Computed values

Within rev-vdW-DF2, SiH3(NMe2) adsorbed on TiN(111), with a full layer of O in the places of the next N (not dissociated, surface concentration 1.08E14 cm-2) (remark: an idealized termination; a bond of the surface opens) is found to have a shortest bond length between an N atom of the adsorbate and an Ti atom of the surface of 2.14 Å.

aniline adsorbed on bare rutile TiO2(110) (coverage 0.87 per nm², intact) was studied in r2SCAN+rVV10, where its shortest bond length between an N atom of the adsorbate and an Ti atom of the surface equals 2.30 Å, its length of the shortest N-H···O H-bond, measured from the adsorbate H atom to the acceptor equals 2.13 Å, its largest C-N bond length change, adsorbed minus free molecule equals 0.040 Å and its largest N-H bond length change, adsorbed minus free molecule equals 0.017 Å.